Calculated properties

| crystal | space group | functional | shear modulus [GPa] | E-modulus [GPa] |
|---|---|---|---|---|
| In3SbSe3 | Pm, #6 | r2SCAN+rVV10 | 13 | 34 |